adsorbed Zn cluster of size n = 6 on Ag(111) (lowest flat-lying form) was studied in r2SCAN+rVV10, where its shortest Zn-Zn distance within the cluster equals 2.59 Å, its shortest distance to a surface Ag atom equals 2.60 Å, its net Bader charge on the cluster equals 0.65 e, its net Hirshfeld spin moment on the cluster equals 0.0 μB and its adhesion energy against the free cluster frozen in this shape (positive if bound) equals 6.78 eV.

Within r2SCAN+rVV10, a 5-atom Zn cluster on monolayer 1T-SnS2 (lowest flat-lying form) (remark: the flat form isn't level) is found to have a shortest Zn-Zn distance within the cluster of 2.38 Å, a shortest distance to a surface S atom of 2.32 Å, a net Bader charge on the cluster of 2.01 e, a net Hirshfeld spin moment on the cluster of 0.0 μB and an adhesion energy against the free cluster frozen in this shape (positive if bound) of 3.50 eV.

Zn_2 on clean tetragonal W₂N(001) (β-Mo₂N structure) (lowest flat-lying form) was studied in PBEsol (remark: the surface is metastable, as it has a lower form), where its shortest Zn-Zn distance within the cluster equals 2.77 Å, its shortest distance to a surface N atom equals 2.11 Å, its net Bader charge on the cluster equals -0.05 e, its net Hirshfeld spin moment on the cluster equals 0.0 μB and its adhesion energy against the free cluster frozen in this shape (positive if bound) equals 3.32 eV.

Within r2SCAN+rVV10, a 5-atom Zn cluster on graphene (lowest heaped or upright form) is found to have a shortest Zn-Zn distance within the cluster of 2.56 Å, a shortest distance to a surface C atom of 3.42 Å, a net Bader charge on the cluster of 0.07 e, a net Hirshfeld spin moment on the cluster of 0.0 μB and an adhesion energy against the free cluster frozen in this shape (positive if bound) of 0.58 eV.